Computed values

tetragonal ordered Mg<sub>0.5</sub>Cd<sub>0.5</sub>S [I-42d], point defect N<sub>S</sub> by the study of a defect (r²SCAN, against HSE06's band edges) => defect formation energy at mid-gap under the most favorable growth conditions 2.76 eV
B-type Sc<sub>2</sub>O<sub>3</sub> [C2/m], point defect F<sub>i</sub> by the study of a defect (r²SCAN, against HSE06's band edges) => defect formation energy at mid-gap under the most favorable growth conditions 1.55 eV, mid-gap formation enthalpy ΔH<sub>f</sub> of the F interstitial (Δμ_F = 0 relative to the element) -1.75 eV
monoclinic Cu<sub>2</sub>SiTe<sub>3</sub> [Cc], point defect H<sub>i</sub> by the study of a defect (r²SCAN, against HSE06's band edges) => defect formation energy at mid-gap under the most favorable growth conditions 1.08 eV
dimorphite (As<sub>4</sub>S<sub>3</sub>), point defect P<sub>S</sub> by the study of a defect (r²SCAN+rVV10, against HSE06's band edges) => defect formation energy at mid-gap under the most favorable growth conditions 1.15 eV
hexagonal AlNbO<sub>3</sub> [P-62m], point defect H<sub>i</sub> by the study of a defect (r²SCAN, against HSE06's band edges) => defect formation energy at mid-gap under the most favorable growth conditions 1.98 eV
orthorhombic InAl<sub>2</sub>P<sub>3</sub> [Cmc2<sub>1</sub>], point defect Si<sub>P</sub> by the study of a defect (r²SCAN+rVV10, against HSE06's band edges, with one trapped carrier's self-interaction removed) => defect formation energy at mid-gap under the most favorable growth conditions 1.35 eV
orthorhombic La<sub>2</sub>Zr<sub>2</sub>O<sub>5</sub>SeS [Cmcm], point defect N<sub>O</sub> by the study of a defect (r²SCAN, against HSE06's band edges, with one trapped carrier's self-interaction removed) => defect formation energy at mid-gap under the most favorable growth conditions 0.67 eV
triclinic Mg<sub>2</sub>TlSn<sub>2</sub>As<sub>5</sub> [P1], point defect Ge<sub>Tl</sub> by the study of a defect (r²SCAN+rVV10, against HSE06's band edges) => defect formation energy at mid-gap under the most favorable growth conditions -0.96 eV
trigonal Al<sub>7</sub>P<sub>5</sub>Se<sub>3</sub> [P3m1], point defect Si<sub>P</sub> by the study of a defect (r²SCAN+rVV10, against HSE06's band edges) => defect formation energy at mid-gap under the most favorable growth conditions 0.99 eV
alumotantite (AlTaO<sub>4</sub>), point defect Au<sub>i</sub> by the study of a defect (r²SCAN, against HSE06's band edges) => defect formation energy at mid-gap under the most favorable growth conditions 5.80 eV, mid-gap formation enthalpy ΔH<sub>f</sub> of the Au interstitial (Δμ_Au = 0 relative to the element) 5.80 eV
monoclinic AgInGeSe<sub>2</sub>S<sub>2</sub> [C2], point defect Ga<sub>Ge</sub> by the study of a defect (r²SCAN, against HSE06's band edges, with one trapped carrier's self-interaction removed) => defect formation energy at mid-gap under the most favorable growth conditions 0.49 eV
monoclinic RuPSe [P2<sub>1</sub>/c], point defect H<sub>i</sub> by the study of a defect (r²SCAN, against HSE06's band edges) => defect formation energy at mid-gap under the most favorable growth conditions 1.62 eV